Calculated properties

α-quartz SiO2(0001) with 9.7 geminal silanols per nm², etch step (*O)Si(OH)3 + HF(g) → *OH + SiF(OH)3(g) (HF breaking the last Si-O back bond; once the site has reacted with 1 H2O), 1.44 nm² cell by HSE06-D3(BJ)//r²SCAN+rVV10 (remark: not checked against measurements) → energy of adsorption before reaction (negative = favourable) -0.29 eV, overall reaction energy (isolated reactants to isolated products) 0.43 eV, ΔE_rxn from isolated reactants to adsorbed products (before desorption) -0.76 eV, desorption energy of the gas-phase product 1.18 eV
otherwise unpassivated GaAs(110) surface, reaction H2(g) + CH3* → H* + CH4(g) (exchange with a surface group; the molecule's H atom bonds to the surface group's C atom, and the rest of the molecule stays on the surface) at a surface Ga atom, next to an H-covered As atom, in-plane cell area 1.35 nm² by HSE06-D3(BJ)//r²SCAN+rVV10 (remark: not checked against measurements) → ΔE_ads before reaction (negative if bound) -0.12 eV, reaction energy ΔE, separated reactants → separated products 0.01 eV, energy of reaction from isolated reactants to adsorbed products, before any product desorbs -0.25 eV, E_des of the gaseous product 0.26 eV
bare α-Al2O3(0001), reaction NH3 → NH2* + H* (dissociative adsorption), 1.37 nm² cell by rev-vdW-DF2//r²SCAN+rVV10 (remark: not checked against measurements) → ΔE_ads before reaction (negative if bound) -1.67 eV, reaction energy relative to the separated reactants -0.83 eV, best-site reaction energy, separated reactants to product (best of the sites found) -1.07 eV
OH-functionalized Si(100)-(2×1) with one OH/H pair on each dimer, identically oriented throughout the row, reaction O-H* + BCl3 → O-BCl2* + HCl (first ligand exchange), A_cell = 1.18 nm² by rev-vdW-DF2//r²SCAN+rVV10 (remark: not checked against measurements) → pre-reaction adsorption energy (negative = energetically favorable) -1.05 eV, overall reaction energy ΔE (isolated reactants → isolated products) -0.68 eV, E(adsorbed products before desorption) − E(separated reactants) -0.88 eV, desorption energy E_des of the gaseous product 0.20 eV
H-terminated 4H-SiC(000-1) (one H per surface C atom), etch step (*Si)3CH + HCl(g) → (*Si)2CH2 + *SiCl (HCl breaking the C-Si back bond), A_cell = 0.98 nm² by r²SCAN+rVV10 (remark: not checked against measurements; on the hexagonally stacked one of this polytype's two terraces) → energy of adsorption before reaction (negative = favourable) -0.16 eV
hydrogen-covered In0.25Ga0.75N(000-1), reaction Mg(C5H5)2(g) + H* → MgC5H5* + C5H6(g) (exchange with a surface group; the molecule's C atom bonds to the surface group's H atom, and the rest of the molecule stays on the surface) at a surface N atom, H coverage of 3/4 monolayer, surface supercell of 1.11 nm² by HSE06-D3(BJ)//r²SCAN+rVV10 (remark: not checked against measurements; one random arrangement of the alloy) → ΔE_ads before reaction (negative if bound) -1.44 eV, reaction energy ΔE, separated reactants → separated products -0.07 eV, energy of reaction from isolated reactants to adsorbed products, before any product desorbs -0.66 eV, E_des of the gaseous product 0.59 eV
hydrogen-covered GaN(000-1), reaction Mg(C5H5)2(g) + H* → MgC5H5* + C5H6(g) (exchange with a surface group; the molecule's C atom bonds to the surface group's H atom, and the rest of the molecule stays on the surface) at a surface N atom, H coverage of 3/4 monolayer, surface supercell of 1.05 nm² by RPBE//r²SCAN+rVV10 (remark: not checked against measurements) → ΔE_ads before reaction (negative if bound) 0.51 eV, reaction energy ΔE, separated reactants → separated products 0.32 eV, energy of reaction from isolated reactants to adsorbed products, before any product desorbs 1.66 eV
β-Si3N4 (0001), clean surface, etch step CH3Cl(g) → CH3 (on 1 N) + Cl (on 1 Si) (CH3Cl breaking its C-Cl bond), 1.50 nm² slab cell by ωB97M-V//r²SCAN+rVV10 (remark: not checked against measurements; the surface is metastable, as it has a lower form) → adsorption energy of the reactant in the initial state, negative when bound -1.16 eV, reaction energy from the separated reactants to the product -2.71 eV
H-covered Si(001)-2×1, reaction SiH4(g) + H* → SiH3* + H2(g) (exchange with a surface group; the two bonds swap partners) at a surface Ge atom next to Si, 2.36 nm² cell by HSE06-D3(BJ)//r²SCAN+rVV10 (remark: not checked against measurements) → ΔE_ads before reaction (negative if bound) -0.29 eV, reaction energy ΔE, separated reactants → separated products -0.39 eV, energy of reaction from isolated reactants to adsorbed products, before any product desorbs -0.44 eV, E_des of the gaseous product 0.05 eV
unterminated a-InGaZnO4 slab, etch step *InF + HF(g) → *InF-F + H (on 1 O) (HF splitting its H-F bond; once the site has reacted with 1 HF), at a site with one In that starts bonded to O at 1.98, O at 2.07, O at 2.15, O at 2.56 and F at 2.09 Å, 1.16 nm² cell by RPBE//r²SCAN+rVV10 (remark: not checked against measurements; one patch of a glass that a learned potential made) → energy of adsorption before reaction (negative = favourable) -0.99 eV, reaction energy from separated reactants to product -1.21 eV
Cl-covered Ge(110), reaction H(g) + Cl* → HCl(g) (abstraction by a radical) at a surface Ge atom, 1.36 nm² cell by r²SCAN+rVV10 (remark: not checked against measurements; includes the strain of a crowded layer) → ΔE_ads before reaction (negative if bound) -0.11 eV, reaction energy ΔE, separated reactants → separated products -1.42 eV, energy of reaction from isolated reactants to adsorbed products, before any product desorbs -1.73 eV, E_des of the gaseous product 0.31 eV
bare anatase TiO2(101), ligand transfer O* + NbF5 → O-NbF4* + F*, which hands F to a top Ti atom (originally bonded to 5 O), 1.55 nm² slab cell by r²SCAN+rVV10 (remark: not checked against measurements) → adsorption energy of the reactant in the initial state, negative when bound -2.12 eV, reaction energy from the separated reactants to the product -1.88 eV, minimum ΔE_rxn over the sites sampled (separated reactants → product) -2.07 eV
bare a-HfO2 slab, etch step *HfF + HF(g) → *HfF-F + H (on 1 O) (HF splitting its H-F bond; once the site has reacted with 1 HF), 1.19 nm² slab cell by r²SCAN+rVV10 (remark: not checked against measurements; one patch of a glass that a learned potential made) → adsorption energy of the reactant in the initial state, negative when bound -0.61 eV, reaction energy from the separated reactants to the product -0.55 eV
bare TiN(100) facet, reaction HfCp(NMe2)3 → Hf(C5H5)(NMe2)2* + NMe2* (dissociative adsorption), in-plane supercell area 1.16 nm² by r²SCAN+rVV10 (remark: not checked against measurements; its electronic state is in doubt) → ΔE_ads before reaction (negative if bound) -2.13 eV, reaction energy relative to the separated reactants -2.75 eV
AlN(10-10), with one NH2 on each top Al and one H on each top N, reaction N-AlEt2* + N2H4 → N-AlEt(NHNH2)* + C2H6 (co-reactant's ligand exchange; following N-H* + AlEt3 → N-AlEt2* + C2H6; the grafted Al is bonded to one N and one NH2 of the surface), 0.93 nm² cell by HSE06-D3(BJ)//r²SCAN+rVV10 (remark: not checked against measurements) → ΔE_ads before reaction (negative if bound) -0.53 eV, reaction energy ΔE, separated reactants → separated products -0.89 eV, energy of reaction from isolated reactants to isolated products, at the best site identified -1.23 eV, energy of reaction from isolated reactants to adsorbed products, before any product desorbs -1.07 eV, E_des of the gaseous product 0.18 eV
amorphous Ta2O5 with 4.7×10¹⁴ OH/cm², reaction O-H* + Ta(NMe2)5 → O-Ta(NMe2)4* + HNMe2 (first ligand exchange), in-plane supercell area 1.27 nm² by ωB97M-V//r²SCAN+rVV10 (remark: not checked against measurements; one patch of a glass that a learned potential made) → ΔE_ads before reaction (negative if bound) -1.30 eV, reaction energy ΔE, separated reactants → separated products -1.81 eV, energy of reaction from isolated reactants to isolated products, at the best site identified -2.06 eV, energy of reaction from isolated reactants to adsorbed products, before any product desorbs -2.86 eV, E_des of the gaseous product 1.05 eV
clean Si(001)-2×1, reaction Si2H6(g) → Si2H5* + H* (dissociative adsorption; Si2H5 goes to the Ga atom and H to the Si atom) at the two atoms of one dimer (bare Si and bare Ga), 2.36 nm² cell by r²SCAN+rVV10 (remark: not checked against measurements) → ΔE_ads before reaction (negative if bound) -0.57 eV, best-site reaction energy, separated reactants to product (best of the sites found) -1.90 eV
bare InP(110) surface, reaction Zn(CH3)2(g) → ZnCH3* + CH3* (dissociative adsorption; ZnCH3 goes to the P atom and CH3 to the In atom) at two top atoms that surface each other across a trough (bare In and bare P), in-plane supercell area 1.47 nm² by ωB97M-V//r²SCAN+rVV10 (remark: not checked against measurements) → ΔE_ads before reaction (negative if bound) -0.96 eV, reaction energy relative to the separated reactants -0.86 eV
hydroxylated monoclinic ZrO2(001) surface with a bridging OH density of 7.5 nm⁻², reaction O-H* + MoO2Cl2 → O-MoO2Cl* + HCl (first ligand exchange), in-plane supercell area 1.07 nm² by HSE06-D3(BJ)//r²SCAN+rVV10 (remark: not checked against measurements) → ΔE_ads before reaction (negative if bound) -2.23 eV, reaction energy ΔE, separated reactants → separated products -1.43 eV, energy of reaction from isolated reactants to adsorbed products, before any product desorbs -1.71 eV, E_des of the gaseous product 0.28 eV
otherwise H-terminated GaN(0001) with one Al atom substituted at the nearest equivalent top-layer site not bonded to the reaction site, reaction NH3(g) + CH3* → NH2* + CH4(g) (exchange with a surface group; the molecule's H atom bonds to the surface group's C atom, and the rest of the molecule stays on the surface) at a surface Ga atom, three-quarters of the surface atoms H-terminated, an adjacent Ga among them, A = 1.05 nm² per cell by ωB97M-V//r²SCAN+rVV10 (remark: not checked against measurements) → ΔE_ads before reaction (negative if bound) -2.03 eV, reaction energy ΔE, separated reactants → separated products -0.77 eV, energy of reaction from isolated reactants to adsorbed products, before any product desorbs -0.68 eV
bare NiO(100), ligand transfer O* + Hhfac → O-H* + hfac*, which hands hfac to a top Ni atom (originally bonded to 5 O), 1.38 nm² cell by HSE06-D3(BJ)//r²SCAN+rVV10 (remark: not checked against measurements) → adsorption energy of the reactant in the initial state, negative when bound -0.77 eV, reaction energy from the separated reactants to the product -1.66 eV
(100)-oriented β-ZrF4 surface, ligand transfer F* + SiHCl(CH3)2 → Cl* + SiHF(CH3)2, which hands Cl to a top Zr atom (originally bonded to 6 F), 1.54 nm² slab cell by ωB97M-V//r²SCAN+rVV10 (remark: not checked against measurements) → adsorption energy of the reactant in the initial state, negative when bound -0.97 eV, overall reaction energy, separated reactants to separated products -0.11 eV, energy of reaction from the isolated reactants to the adsorbed products, without desorption -0.98 eV, desorption energy (E_des) of the gas-phase product 0.88 eV
fivefold-coordinated site on GaF3(01-12), ligand transfer F* + BCl3 → Cl* + BFCl2, which hands Cl to a top Ga atom (originally bonded to 5 F), 2.01 nm² slab cell by r²SCAN+rVV10 (remark: not checked against measurements) → adsorption energy of the reactant in the initial state, negative when bound -1.16 eV, energy of reaction from the isolated reactants to the adsorbed products, without desorption -1.08 eV
otherwise H-covered Si0.75Ge0.25(001)-2×1, strained to the lattice of Si (−1.0%), reaction Si2H6(g) → SiH3* + SiH3* (dissociative adsorption) at the two atoms of one dimer (bare Si and bare Si), 2.36 nm² cell by r²SCAN+rVV10 (remark: not checked against measurements; one random arrangement of the alloy) → ΔE_ads before reaction (negative if bound) -0.45 eV, reaction energy relative to the separated reactants -2.65 eV